Within r2SCAN+rVV10, the band of the bend of OH bonded to Hf and Si (the lower in wavenumber of 2 such; one mode per cell) at the reacting site before the step (O)2HfCl2* + H2O → (O)2HfCl(OH)* + HCl (earlier: HfCl4 binds at O-H and loses Cl as HCl, then the grafted group loses Cl as HCl to another O-H) on amorphous SiO2 surface model (OH coverage = 4.1 nm⁻²) (A_cell = 1.5 nm²) (remark: not checked against measurements; one small patch, and a learned potential made the glass; less sure, as it couples to atoms that were held) is found to have an infrared intensity (per cell, field normal to the surface) of 14 km/mol.